crystal; system; functional; partial charge of the reacting Cu atom at the transition state from Bader analysis [e]; partial charge of the reacting Si atom at the transition state from Bader analysis [e]; partial charge of the reacting H atom at the transition state from Bader analysis [e]
bare Cu(111); reaction SiH3(NSi2H6) → SiH2(NSi2H6)* + H*, 0.88 nm² cell; r2SCAN+rVV10; -0.04; 2.30; -0.37